DFT results

PBEsol (partly with r2SCAN force constants) + T-matrix and Boltzmann transport predicts that Fe on Al's site in α-Al2O3 (space group R-3c) (charge +2, 3 unpaired electrons, no free-carrier scattering, averaged over directions) (remark: the same calculation in r2SCAN missed its lab check on dopants that give free carriers; the defect's scattering is probably a little low; leaves out scattering by the defect's spin or reorientation) has a κ_ph (T = 300 K, n_def = 1 × 10¹⁷ cm⁻³) of 36.5 W/mK, a phonon thermal conductivity at 300 K and a defect density of 1 × 10¹⁸ cm⁻³ of 36.4 W/mK, a lattice thermal conductivity at 300 K for a defect concentration of 1 × 10¹⁹ cm⁻³ of 35.7 W/mK, a phononic thermal conductivity at 300 K with 1 × 10²⁰ defects per cubic centimeter of 31.1 W/mK and a κ_lat(300 K) at a defect concentration of 1×10²¹ cm⁻³ of 18.9 W/mK.